Calculated properties

Calculations on the initial uptake of RuO4 after the inhibitor pyrrole (100 Pa; a full layer wherever it stays) on bare Cu(111) versus amorphous SiO2 with 4.1 OH per nm² (precursor at 10 Pa) with transition-state theory on r2SCAN+rVV10 (no better than guessing on published processes) (remark: this method missed its lab check on sticking probabilities; first steps on ideal surfaces, not a film's selectivity; one patch of a glass that a learned potential made; the limits are for a further step that takes 1 s or no time; the slab has a lower form; this approach missed its lab check on selectivity; uptake on Cu(111) is rough; uptake on SiO2 is rough) yield a lower estimate of log10 of the relative uptake rate, Cu(111) vs. SiO2, at T = 150 °C of 11.3, a lower estimate of log10 of the relative uptake rate, Cu(111) vs. SiO2, at T = 250 °C of 10.0, a lower estimate of log10 of the relative uptake rate, Cu(111) vs. SiO2, at T = 350 °C of 9.1, a log10(uptake rate on Cu(111) / uptake rate on SiO2) at 150 °C, upper limit of 23.4, a log10(uptake rate on Cu(111) / uptake rate on SiO2) at 250 °C, upper limit of 22.0 and a log10(uptake rate on Cu(111) / uptake rate on SiO2) at 350 °C, upper limit of 21.1.